With ωB97M-V//ωB97X-D3(BJ), we obtain for gaseous Ir(CO)4 (name: tetracarbonyliridium) (remark: not checked against measurements) a vertical ionisation energy (VIE) of 7.21 eV, an adiabatic ionisation energy of 6.68 eV, a vertical electron affinity (VEA) of 1.94 eV, an electron affinity E(optimized neutral) − E(optimized anion) of 2.80 eV and a vertical detachment energy (VDE) of the anion of 3.63 eV.